Relaxed structures from a DFT study of Mg on Si's site at the perfect 60° dislocation in Si (Fd-3m)

They can include metastable forms and reference structures, such as a clean host or a free molecule. Learned potentials proposed many of the starting structures, and made any amorphous part.

The defect in the dipole's cell (MgSi575), relaxed in r2SCAN:
576
Lattice="18.2425 -18.9558 -1.0481 21.6862 18.9558 0.6063 0 0 15.3992" pbc="T T T"
Si 17.625 -2.763 -0.054
Si 23.771 -0.449 -0.13
Si 25.889 0.402 -0.086
Si 19.814 -16.203 -0.005
Si 15.396 -15.434 0.009
Si 22.098 -15.396 0.013
Si 15.474 -3.599 0.007
Si 22.095 -3.578 -0.019
Si 24.302 -2.766 0.013
Si 15.623 -13.088 0.111
Si 22.274 -13.03 0.065
Si 17.834 -12.257 0.074
Si 24.547 -12.266 0.111
Si 17.883 -9.898 0.097
Si 24.595 -9.872 0.112
Si 20.095 -9.092 0.079
Si 13.494 -6.835 0.138
Si 20.041 -6.73 0.053
Si 26.845 -6.645 0.135
Si 15.637 -5.952 0.083
Si 22.253 -5.937 0.058
Si 11.288 -3.18 0.141
Si 13.534 -9.154 0.163
Si 26.851 -9.073 0.175
Si 29.095 -5.759 0.202
Si 29.103 -3.302 0.173
Si 11.334 -9.886 0.328
Si 31.523 -2.616 0.346
Si 10.883 -0.93 0.329
Si 32.157 -0.287 0.417
Si 9.12 -6.151 0.468
Si 38.782 -0.433 0.502
Si 34.446 0.407 0.487
Si 6.906 -6.799 0.584
Si 9.133 -3.863 0.58
Si 34.82 2.753 0.632
Si 4.974 -2.743 0.747
Si 30.716 3.843 0.877
Si 33.015 6.763 0.864
Si 5.417 -0.406 0.962
Si 7.694 0.313 1.035
Si 1.127 0.412 0.964
Si 30.798 6.127 0.985
Si 8.395 2.621 1.134
Si 28.599 9.845 1.11
Si 26.511 6.66 1.214
Si 26.435 9.02 1.24
Si 10.844 3.29 1.348
Si 10.844 5.743 1.303
Si 13.089 9.056 1.325
Si 24.3 13.056 1.336
Si 29.049 0.863 1.436
Si 17.688 5.908 1.444
Si 24.322 5.912 1.394
Si 13.098 6.631 1.37
Si 19.901 6.703 1.44
Si 19.843 9.066 1.404
Si 15.343 9.858 1.38
Si 22.054 9.869 1.374
Si 22.093 12.229 1.391
Si 15.386 12.254 1.373
Si 17.658 13.014 1.412
Si 24.444 15.412 1.409
Si 15.636 2.725 1.508
Si 28.613 3.11 1.504
Si 17.849 3.544 1.53
Si 24.472 3.568 1.529
Si 17.821 15.381 1.457
Si 20.101 16.182 1.468
Si 22.321 2.734 1.57
Si 13.973 -0.457 1.68
Si 16.114 0.386 1.677
Si 20.519 -0.423 1.756
Si 27.144 -0.341 1.846
Si 22.691 0.391 1.779
Si 16.472 -16.238 1.916
Si 18.723 -15.402 1.915
Si 18.751 -3.573 1.889
Si 14.374 -2.808 1.927
Si 20.935 -2.768 1.885
Si 18.924 -13.044 1.987
Si 21.163 -12.24 1.99
Si 21.216 -9.874 2.004
Si 16.795 -9.1 2.029
Si 23.454 -9.086 2.027
Si 16.734 -6.747 2.009
Si 23.414 -6.709 1.995
Si 18.919 -5.932 1.97
Si 25.649 -5.898 2.039
Si 12.359 -3.903 2.044
Si 25.533 -3.519 1.97
Si 27.776 -2.642 2.04
Si 14.58 -12.264 2.05
Si 14.611 -9.927 2.083
Si 27.975 -9.922 2.119
Si 30.229 -6.622 2.149
Si 12.433 -6.186 2.115
Si 32.514 -5.876 2.243
Si 10.237 -9.158 2.291
Si 32.636 -3.486 2.275
Si 34.975 -2.76 2.338
Si 31.222 0.678 2.337
Si 10.227 -6.858 2.356
Si 35.472 -0.427 2.407
Si 37.742 0.379 2.434
Si 5.86 -5.969 2.532
Si 8.114 -2.953 2.54
Si 5.925 -3.638 2.636
Si 33.952 3.613 2.64
Si 31.753 2.932 2.708
Si 10.836 -0.893 2.776
Si 34.061 5.942 2.753
Si 2.172 -0.4 2.89
Si 4.457 0.412 2.929
Si 8.555 -0.668 2.954
Si 4.942 2.747 2.987
Si 29.712 6.839 2.957
Si 29.697 9.14 3.019
Si 7.29 3.469 3.058
Si 7.419 5.859 3.094
Si 27.544 6.065 3.223
Si 9.709 6.599 3.203
Si 11.963 9.9 3.231
Si 25.336 9.874 3.171
Si 25.352 12.218 3.226
Si 12.158 2.626 3.331
Si 14.294 5.875 3.317
Si 23.213 6.72 3.318
Si 16.486 9.067 3.315
Si 23.148 9.071 3.289
Si 18.725 9.852 3.329
Si 18.769 12.221 3.335
Si 21.008 13.022 3.327
Si 14.413 3.493 3.401
Si 21.026 5.91 3.369
Si 16.531 6.687 3.356
Si 21.175 15.383 3.383
Si 23.416 16.217 3.361
Si 12.685 0.305 3.507
Si 19.006 2.746 3.485
Si 25.544 2.78 3.485
Si 21.19 3.553 3.476
Si 27.599 3.763 3.458
Si 17.219 -0.424 3.649
Si 23.895 -0.407 3.726
Si 19.382 0.398 3.653
Si 19.794 -16.2 3.838
Si 22.102 -3.562 3.832
Si 17.633 -2.767 3.804
Si 26.052 0.466 3.752
Si 15.474 -15.436 3.876
Si 22.082 -15.392 3.859
Si 22.268 -13.029 3.914
Si 17.845 -12.254 3.924
Si 17.89 -9.894 3.947
Si 20.101 -9.087 3.928
Si 20.046 -6.723 3.9
Si 15.64 -5.955 3.939
Si 22.259 -5.928 3.907
Si 15.486 -3.6 3.854
Si 11.215 -2.994 3.854
Si 24.317 -2.751 3.864
Si 15.637 -13.082 3.954
Si 24.542 -12.268 3.959
Si 24.591 -9.877 3.961
Si 13.548 -9.179 4.042
Si 26.847 -9.081 4.025
Si 13.511 -6.868 4.042
Si 26.838 -6.659 3.985
Si 29.089 -5.774 4.049
Si 29.082 -3.327 4.01
Si 11.343 -9.9 4.18
Si 31.509 -2.66 4.197
Si 32.117 -0.341 4.243
Si 9.134 -6.089 4.309
Si 34.433 0.396 4.333
Si 6.918 -6.745 4.432
Si 9.129 -3.791 4.407
Si 38.782 -0.433 4.352
Si 34.94 2.724 4.523
Si 4.997 -2.744 4.608
Si 30.807 3.79 4.71
Si 33.026 6.747 4.711
Si 1.107 0.415 4.806
Si 30.814 6.088 4.83
Si 5.513 -0.417 4.851
Si 7.861 0.293 4.97
Si 8.425 2.628 4.992
Si 28.599 9.904 4.965
Si 26.42 6.877 5.108
Si 26.394 9.181 5.115
Si 10.857 3.299 5.205
Si 10.849 5.748 5.157
Si 13.102 6.634 5.221
Si 13.091 9.058 5.176
Si 15.346 9.858 5.23
Si 22.06 9.869 5.226
Si 22.095 12.231 5.243
Si 15.389 12.25 5.224
Si 24.31 13.041 5.182
Si 28.738 3 5.329
Si 17.69 5.908 5.298
Si 24.304 5.944 5.252
Si 19.907 6.701 5.295
Si 19.846 9.066 5.257
Si 17.66 13.013 5.261
Si 17.823 15.379 5.306
Si 24.461 15.404 5.264
Si 20.1 16.182 5.316
Si 15.636 2.729 5.366
Si 22.307 2.752 5.428
Si 17.861 3.542 5.4
Si 24.446 3.591 5.389
Si 13.842 -0.497 5.504
Si 16.012 0.379 5.515
Si 20.551 -0.415 5.59
Si 22.714 0.409 5.599
Si 18.76 -3.57 5.743
Si 20.944 -2.762 5.737
Si 27.229 -0.34 5.72
Si 16.502 -16.24 5.797
Si 18.743 -15.404 5.785
Si 18.928 -13.045 5.842
Si 21.166 -12.24 5.844
Si 23.414 -6.707 5.846
Si 18.931 -5.928 5.822
Si 12.289 -3.729 5.808
Si 25.538 -3.516 5.819
Si 14.378 -2.805 5.766
Si 14.607 -12.274 5.904
Si 14.636 -9.947 5.942
Si 21.216 -9.872 5.856
Si 16.807 -9.094 5.88
Si 23.455 -9.086 5.878
Si 16.748 -6.739 5.86
Si 12.389 -6.054 5.931
Si 25.65 -5.898 5.89
Si 27.785 -2.653 5.886
Si 27.974 -9.921 5.971
Si 30.228 -6.624 6
Si 10.248 -9.133 6.125
Si 32.516 -5.887 6.096
Si 32.641 -3.502 6.126
Si 10.222 -6.831 6.194
Si 34.979 -2.768 6.189
Si 31.378 0.648 6.217
Si 35.473 -0.436 6.256
Si 37.747 0.38 6.287
Si 29.092 0.885 6.327
Si 5.873 -5.939 6.39
Si 8.176 -2.941 6.415
Si 5.968 -3.611 6.502
Si 31.854 2.933 6.545
Si 34.032 3.624 6.492
Si 34.088 5.952 6.601
Si 2.143 -0.402 6.722
Si 4.411 0.419 6.741
Si 4.931 2.749 6.827
Si 29.725 6.867 6.777
Si 8.758 -0.716 6.912
Si 7.285 3.481 6.898
Si 7.415 5.866 6.94
Si 29.709 9.166 6.851
Si 27.523 6.191 7.018
Si 27.589 3.913 7.12
Si 9.706 6.602 7.053
Si 11.962 9.899 7.082
Si 25.326 9.926 7.074
Si 25.356 12.259 7.106
Si 12.156 2.598 7.188
Si 14.291 5.87 7.17
Si 21.034 5.914 7.233
Si 16.528 6.687 7.208
Si 23.217 6.727 7.187
Si 16.484 9.068 7.167
Si 23.15 9.082 7.152
Si 18.723 9.854 7.181
Si 18.766 12.223 7.187
Si 21.005 13.022 7.177
Si 21.165 15.383 7.233
Si 23.404 16.21 7.204
Si 25.591 2.807 7.308
Si 14.403 3.486 7.253
Si 12.75 0.283 7.432
Si 19.047 2.755 7.358
Si 21.249 3.56 7.369
Si 17.225 -0.412 7.464
Si 19.404 0.405 7.484
Si 17.631 -2.754 7.649
Si 23.844 -0.398 7.561
Si 25.982 0.462 7.562
Si 19.809 -16.206 7.704
Si 22.094 -15.4 7.719
Si 15.48 -3.59 7.709
Si 22.11 -3.555 7.683
Si 24.321 -2.736 7.709
Si 15.476 -15.438 7.753
Si 15.644 -13.086 7.816
Si 22.272 -13.033 7.768
Si 17.849 -12.251 7.778
Si 24.545 -12.269 7.814
Si 17.892 -9.89 7.8
Si 24.593 -9.875 7.814
Si 20.103 -9.082 7.781
Si 13.503 -6.823 7.836
Si 20.051 -6.718 7.755
Si 26.842 -6.652 7.836
Si 15.646 -5.943 7.784
Si 22.263 -5.921 7.759
Si 11.293 -3.167 7.84
Si 13.55 -9.142 7.859
Si 26.849 -9.078 7.877
Si 29.093 -5.768 7.902
Si 29.095 -3.315 7.86
Si 11.351 -9.868 8.019
Si 31.528 -2.661 8.049
Si 10.883 -0.92 8.03
Si 32.227 -0.365 8.121
Si 9.127 -6.129 8.168
Si 38.773 -0.431 8.222
Si 34.494 0.39 8.213
Si 6.909 -6.756 8.283
Si 9.137 -3.845 8.28
Si 4.973 -2.741 8.449
Si 34.938 2.726 8.403
Si 30.849 3.853 8.475
Si 33.043 6.782 8.544
Si 5.414 -0.405 8.663
Si 7.692 0.313 8.735
Si 1.122 0.407 8.673
Si 30.83 6.143 8.656
Si 29.066 0.938 8.77
Si 8.39 2.622 8.832
Si 28.599 9.899 8.805
Si 28.707 3.204 8.99
Si 10.839 3.291 9.047
Si 10.842 5.744 9.003
Si 26.457 6.842 8.988
Si 13.088 9.058 9.027
Si 26.41 9.156 8.99
Si 17.689 5.913 9.148
Si 24.333 5.938 9.115
Si 13.097 6.633 9.071
Si 19.903 6.707 9.148
Si 19.842 9.07 9.108
Si 15.344 9.858 9.085
Si 22.053 9.874 9.082
Si 22.091 12.234 9.094
Si 15.387 12.253 9.083
Si 17.659 13.015 9.117
Si 24.299 13.058 9.051
Si 24.443 15.414 9.116
Si 15.637 2.729 9.212
Si 17.85 3.548 9.241
Si 17.82 15.383 9.166
Si 20.1 16.183 9.174
Si 22.441 2.771 9.323
Si 24.636 3.603 9.304
Si 13.975 -0.451 9.38
Si 16.115 0.392 9.378
Si 20.556 -0.4 9.452
Si 27.234 -0.283 9.516
Si 22.739 0.419 9.472
Si 18.74 -15.401 9.642
Si 18.764 -3.558 9.59
Si 14.378 -2.8 9.628
Si 20.952 -2.748 9.586
Si 16.497 -16.242 9.667
Si 18.93 -13.041 9.695
Si 14.59 -12.258 9.747
Si 21.168 -12.234 9.694
Si 21.222 -9.865 9.706
Si 16.8 -9.093 9.73
Si 23.461 -9.074 9.728
Si 16.741 -6.739 9.71
Si 23.426 -6.692 9.695
Si 18.927 -5.92 9.672
Si 25.662 -5.875 9.738
Si 12.364 -3.892 9.743
Si 25.557 -3.485 9.664
Si 27.804 -2.608 9.732
Si 14.615 -9.921 9.783
Si 27.975 -9.921 9.821
Si 12.443 -6.172 9.813
Si 30.227 -6.619 9.854
Si 31.203 0.728 9.936
Si 10.256 -9.129 9.979
Si 32.511 -5.878 9.957
Si 32.629 -3.487 9.995
Si 10.238 -6.834 10.054
Si 34.968 -2.762 10.051
Si 5.859 -5.959 10.242
Si 8.114 -2.948 10.243
Si 35.449 -0.428 10.16
Si 37.729 0.379 10.164
Si 5.925 -3.631 10.341
Si 33.954 3.625 10.344
Si 31.737 2.973 10.381
Si 34.071 5.95 10.438
Si 10.835 -0.892 10.476
Si 2.174 -0.401 10.596
Si 4.459 0.411 10.634
Si 29.751 6.922 10.613
Si 8.555 -0.665 10.655
Si 4.944 2.746 10.691
Si 29.715 9.206 10.7
Si 7.291 3.468 10.76
Si 7.419 5.859 10.795
Si 27.604 6.121 10.879
Si 9.708 6.599 10.905
Si 11.962 9.902 10.934
Si 25.329 9.903 10.935
Si 12.151 2.625 11.029
Si 14.29 5.875 11.017
Si 23.216 6.722 11.035
Si 16.484 9.067 11.018
Si 23.147 9.075 10.999
Si 18.722 9.854 11.032
Si 18.768 12.221 11.039
Si 25.348 12.239 10.961
Si 21.007 13.023 11.031
Si 14.402 3.493 11.098
Si 28.09 3.855 11.142
Si 21.03 5.912 11.079
Si 16.527 6.688 11.058
Si 21.175 15.383 11.088
Si 23.416 16.217 11.069
Si 12.684 0.305 11.207
Si 19.024 2.748 11.183
Si 21.218 3.555 11.181
Si 17.224 -0.423 11.343
Si 19.39 0.4 11.345
Si 25.896 2.872 11.278
Si 23.934 -0.362 11.421
Si 22.127 -3.532 11.531
Si 17.633 -2.767 11.504
Si 26.122 0.514 11.458
Si 19.812 -16.199 11.553
Si 15.433 -15.43 11.597
Si 22.094 -15.389 11.567
Si 22.273 -13.025 11.617
Si 17.841 -12.25 11.627
Si 17.892 -9.888 11.648
Si 20.105 -9.076 11.629
Si 20.058 -6.708 11.6
Si 15.635 -5.961 11.639
Si 22.274 -5.904 11.606
Si 15.485 -3.604 11.553
Si 11.213 -2.995 11.555
Si 24.349 -2.71 11.56
Mg 29.023 1.137 11.627
Si 15.628 -13.078 11.659
Si 24.545 -12.262 11.66
Si 24.595 -9.869 11.661
Si 13.531 -9.193 11.738
Si 26.85 -9.072 11.726
Si 13.504 -6.878 11.741
Si 26.842 -6.645 11.685
Si 29.085 -3.302 11.712
Si 29.088 -5.761 11.753
Si 11.318 -9.918 11.87
Si 31.483 -2.621 11.9
Si 9.133 -6.094 12.01
Si 31.967 -0.259 11.959
Si 6.918 -6.751 12.136
Si 9.127 -3.795 12.108
Si 38.787 -0.438 12.063
Si 34.348 0.427 12.061
Si 30.401 3.79 12.179
Si 4.999 -2.745 12.315
Si 34.872 2.749 12.257
Si 33.009 6.722 12.39
Si 1.112 0.418 12.512
Si 30.785 6.076 12.479
Si 5.519 -0.419 12.554
Si 7.865 0.292 12.673
Si 8.427 2.627 12.694
Si 28.606 9.896 12.666
Si 26.49 6.775 12.833
Si 26.427 9.108 12.833
Si 10.855 3.297 12.906
Si 10.848 5.747 12.857
Si 13.1 6.633 12.921
Si 13.089 9.058 12.877
Si 15.343 9.856 12.934
Si 22.054 9.87 12.93
Si 15.388 12.249 12.931
Si 22.094 12.231 12.946
Si 24.306 13.052 12.905
Si 17.684 5.904 12.996
Si 24.332 5.93 12.952
Si 19.899 6.701 12.995
Si 19.842 9.065 12.958
Si 17.658 13.01 12.965
Si 17.821 15.374 13.012
Si 24.46 15.41 12.976
Si 20.098 16.18 13.02
Si 15.624 2.723 13.055
Si 22.37 2.751 13.105
Si 17.845 3.537 13.083
Si 24.54 3.581 13.08
Si 13.84 -0.505 13.201
Si 16.009 0.374 13.21
Si 20.551 -0.415 13.281
Si 22.716 0.405 13.291
Si 18.761 -3.571 13.441
Si 20.945 -2.761 13.434
Si 16.488 -16.237 13.495
Si 18.736 -15.4 13.484
Si 18.927 -13.04 13.542
Si 21.168 -12.232 13.543
Si 23.43 -6.684 13.545
Si 18.928 -5.93 13.521
Si 12.282 -3.743 13.508
Si 25.569 -3.459 13.521
Si 14.371 -2.816 13.464
Si 27.249 -0.234 13.499
Si 14.581 -12.277 13.603
Si 14.62 -9.951 13.641
Si 21.223 -9.862 13.555
Si 16.795 -9.098 13.579
Si 23.464 -9.069 13.576
Si 16.744 -6.743 13.559
Si 12.377 -6.072 13.631
Si 25.67 -5.859 13.589
Si 27.834 -2.575 13.604
Si 27.976 -9.917 13.669
Si 30.228 -6.616 13.7
Si 10.229 -9.169 13.826
Si 32.511 -5.867 13.793
Si 32.628 -3.472 13.824
Si 10.211 -6.86 13.892
Si 34.972 -2.758 13.887
Si 35.445 -0.423 13.949
Si 37.731 0.381 13.98
Si 31.172 0.774 13.96
Si 5.877 -5.954 14.097
Si 8.176 -2.948 14.117
Si 33.794 3.661 14.141
Si 5.97 -3.623 14.206
Si 31.506 3.063 14.162
Si 34.05 5.963 14.302
Si 2.153 -0.398 14.421
Si 4.419 0.422 14.441
Si 28.9 1.202 14.442
Si 4.944 2.751 14.53
Si 29.723 6.798 14.462
Si 29.691 9.11 14.547
Si 8.758 -0.723 14.614
Si 7.293 3.483 14.6
Si 27.626 5.833 14.641
Si 7.419 5.869 14.639
Si 27.745 3.434 14.811
Si 9.709 6.605 14.752
Si 23.154 9.072 14.844
Si 11.963 9.904 14.782
Si 25.344 9.884 14.77
Si 25.365 12.229 14.806
Si 12.155 2.592 14.887
Si 14.4 3.481 14.949
Si 14.288 5.866 14.868
Si 21.032 5.908 14.923
Si 16.523 6.682 14.906
Si 23.219 6.718 14.876
Si 16.482 9.062 14.866
Si 18.719 9.85 14.88
Si 18.765 12.218 14.886
Si 21.002 13.019 14.878
Si 21.168 15.379 14.932
Si 23.402 16.219 14.907
Si 19.024 2.745 15.025
Si 25.573 2.738 15.031
Si 21.218 3.55 15.016
Si 12.749 0.276 15.13
Si 17.218 -0.42 15.159
Si 19.395 0.396 15.175
